PET-MAD-S 1.6 (machine-learned potential) run on Tl2In3Cl2Br3 [No. 8] (remark: doubtful: the cell and its end members may not have kept one structure) finished: ΔE_mix vs. C2/m Tl5Cl2Br3 and C2/m In5Cl2Br3 = 0.049 meV per atom